GGA-PBEsol gives F diffusion along the Σ17 (530)[001] symmetric tilt grain boundary in bcc Mo (remark: the same calculation in r2SCAN missed its lab check) a ΔE_sub of F relative to the most stable F state there of 0.02 eV and an energy of interstitial F above the most favourable F configuration there of 0.00 eV.